Simulation summary

Task: estimate the RPBE//rev-vdW-DF2 result for SiH3SiH2 on the Si-terminated (111) surface of NiSi2 precovered with 15.6 Ni/nm² (1.15 nm² cell) (remark: the same calculation in rev-vdW-DF2 missed its lab check on clean surfaces).
Answer: formation energy relative to SiH4(g) and H2(g) -1.46 eV and change in adsorption energy relative to the clean surface (positive = weaker binding) -1.31 eV

Q: What does transition-state theory with Eckart tunneling on PBE0-D3(BJ)//ωB97X-D3(BJ) give for the protonolysis reaction PtClF(CO)2(g) + HF(g) → PtF2(CO)2(g) + HCl(g) (remark: the same calculation in ωB97M-V missed its lab check on rates)?
A: The log10 of the high-pressure-limit rate constant (cm³ molecule⁻¹ s⁻¹) at 100 °C is -25.0, the log10 of the high-pressure-limit rate constant (cm³ molecule⁻¹ s⁻¹) at 200 °C is -22.6, the log10 of the high-pressure-limit rate constant (cm³ molecule⁻¹ s⁻¹) at 300 °C is -20.9 and the log10 of the high-pressure-limit rate constant (cm³ molecule⁻¹ s⁻¹) at 400 °C is -19.7.

Q: What does r2SCAN+rVV10 give for the reaction ZnEt2 → ZnEt* + Et* (dissociative adsorption) on monolayer MoS2, with one top S in 16 missing (1.40 nm² cell)?
A: The net charge of the reacting Mo atom from Bader analysis of the transition state is 1.21 e, the net charge of the reacting S atom from Bader analysis of the transition state is -0.82 e, the net charge of the reacting Zn atom from Bader analysis of the transition state is 0.86 e and the net charge of the reacting C atom from Bader analysis of the transition state is -0.35 e.

Task: estimate the PBEsol on HSE06 geometries result for a Co dopant on a Hf site (CoHf) in zircon-type HfSiO4 (charge +1, spin 3, about C1 symmetry, nucleus: O with 1 Si at 1.63 Å, 1 Co at 1.97 Å and 1 Hf at 2.25 Å, 1.97 Å from the atom with the most spin) (remark: a lower, rearranged state exists; the ground state is unsure).
Answer: ¹⁷O isotropic hyperfine coupling constant -12.9 MHz, A_dip(¹⁷O) (A∥ = A_iso + 2A_dip) 2.51 MHz and spin density integrated over the atom's Voronoi cell 0.186 electrons